Simulation summary

[r2SCAN] Cu3Sr, (11-20)-cut slab, about 10 Å thick, with gold in place of the outermost copper: work function = 3.37 eV
[r2SCAN+D3(BJ)] cubic AgPdYMg [F-43m, cubic], (1 1 0) slab, film thickness 21.6 Å: work function = 3.35 eV
[BLYP] cubic Ir3Ba2O9 [I23, cubic], N atom occupying an O lattice site (NO) (site 1 of 2), 1/18 substitution (remark: doubtful: it includes the strain energy of another functional's geometry): substitution energy = 2.75 eV
[WC] Li3AgF4 [Pm-3m]: mean electron mass = 0.56 m_e